* rearranged fluorinated wurtzite ZnO(10-10) with surface F, after HF adsorption to a coverage of 6.0 nm⁻², A = 1.34 nm² per surface cell: r²SCAN+rVV10 (remark: a rebuilt layer, which a real surface needn't reach; from a provisional projection) mean ICOHP per F–Zn bond for added F coordinated to 3 Zn and lying more than 0.6 Å below at least one of them -1.04 eV, ICOBI_avg(F–Zn) for introduced F bound to 3 Zn (the highest of them more than 0.6 Å above that F) 0.11